With r²SCAN, we obtain for GaCd2AgSe4(100) in I-42m (12.0 Å slab) an E_vac − E_CBM of 4.87 eV.
With SCAN, we obtain for the (100) surface of In4AlN5 in I-4m2 (6.9 Å film) (remark: doubtful: the cells may differ in a second way, such as a distortion that only some of them made, so their differences needn't come from the stated change) an E_vac − E_CBM of 4.60 eV.